Computed values

We ran PBEsol on Co6Pt2Ni (space group C2/m) and found that its magnetic moment per atom is 1.28 Bohr magnetons per atom.

We ran r2SCAN on the (10-10) surface of Rb2Sb2Al2O7 (space group P-3m1) (14.8 Å film) and found that its ionisation energy is 4.10 eV.

We ran PBEsol on a neutral missing Ni atom (v_Ni) in NiRh₅Ta₂ (space group #55) (32-atom cell, μi = μi(pure element)) and found that its defect formation enthalpy ΔHf is 2.52 eV.

We ran PBEsol on a Se-for-N substitution (Se_N) in CuCNS (space group #186) (site fraction 1/8) and found that its net spin magnetisation per cell is 0.999 Bohr magnetons and its largest single-site spin moment (m_max) is 0.277 Bohr magnetons.

We ran HSE06 on a CoFeSi(010) slab (space group #62) (3.7 Å thin film) (remark: doubtful: it includes the strain energy of another functional's geometry) and found that its E_surf is 1.22 J m-2.

We ran vdW-DF2 on the (110) surface of Fr2RbLuF6 (space group Fm-3m) (13.6 Å film) and found that its computed band gap Eg is 4.20 eV.

When Ag2S3 (space group Fdd2) is calculated with vdW-DF2, the volume is 26.7 Å³/atom.

When an Al₃PtCo₂(101) slab (space group #123) (10.7 Å thin film) is calculated with mBEEF, the computed band gap Eg is 0.00 eV.

When a GaZn₃Pt₄(100) slab (space group #139) (4.0 Å thin film) is calculated with HISS (remark: doubtful), the density of states within about 0.2 eV of the Fermi energy is 0.333 states/eV per atom.

We ran r2SCAN on the (10-10) surface of MgNi4Ga3 (space group R-3m) (4.7 Å film) (remark: doubtful: the cells may differ in a second way, such as a distortion that only some of them made, so their differences needn't come from the stated change) and found that its E_surf is 1.36 J m-2.

When Li₄Rb₂Br₅Cl (space group #5) is calculated with PBEsol, the volume is 26.0 Å³/atom.

When a neutral H interstitial (Hᵢ) in InNiRhMg (space group #216) (32-atom cell, μi = μi(pure element)) is calculated with HSE06 (remark: doubtful: it includes the strain energy of another functional's geometry), the defect formation enthalpy ΔHf is 0.36 eV.

When Sc₂SeS (space group #160) is calculated with HSE06, the computed band gap Eg is 0.00 eV.

We ran MACE-MPA-0 (machine-learned potential) on Cu substituting for Ni in NiBiTe (space group Pmn21) (1 in 8) and found that its energy of substitution is 0.53 eV.

We ran r²SCAN+D3(BJ) on a Pd₂Nb(100) slab (space group #139) (10.0 Å thin film) and found that its E_surf is 3.01 J m-2.

When a BiAg₂SbSe₄(110) slab (space group #74) (14.3 Å thin film) is calculated with r2SCAN, the E_surf is 0.26 J m-2.

When F substituting for O (site 1 of 4) in LaLuNb2O8 (space group P2) (1 in 16) is calculated with HSE06 (remark: doubtful: the cells may differ in a second way, such as a distortion that only some of them made, so their differences needn't come from the stated change), the computed energy separation between the highest filled and lowest empty states is 1.369 eV.

We ran HSE06 on BiCuBa (space group #109) (remark: doubtful: it includes the strain energy of another functional's geometry) and found that its formation energy from the elements is -0.69 eV/atom.

When a CaLi₂I₄(010) slab (space group #12) (11.4 Å thin film) is calculated with r2SCAN, the E_surf is 0.24 J m-2.

When a Sc-for-Ba substitution (Sc_Ba) (site 2 of 2) in W₂Ba₃O₉ (space group #166) (site fraction 1/6) is calculated with PBEsol (remark: doubtful), the net spin magnetisation per cell is 0.495 Bohr magnetons and the largest single-site spin moment (m_max) is 0.112 Bohr magnetons.

We ran SCAN+rVV10 on the (101) surface of Sc4TiIr5 (space group P4/mmm) (12.2 Å film) and found that its computed band gap Eg is 0.00 eV.

When a GaInNAs(11-20) slab (space group #160) (5.6 Å thin film) is calculated with HISS (remark: doubtful: it includes the strain energy of another functional's geometry), the E_surf is 0.47 J m-2.

We ran MS1 on a neutral Nb-on-Pd antisite (site 2 of 5) in NbPd14Au (space group P4/mmm) (32-atom cell) and found that its density of states within about 0.4 eV of the Fermi energy is 0.932 states/eV per atom.

We ran sX-LDA on an ultrathin sheet of WSTe (space group #6) (layer number N = 1) and found that its E_vac − E_CBM is 3.99 eV.